First-principles data

Within PBEsol, a ZnAuPdMg(110) slab (F-43m, #216) (slab thickness = 11.1 Å) (remark: doubtful) is found to have a N(E) within ~0.2 eV of E_F of 0.361 states/eV per atom.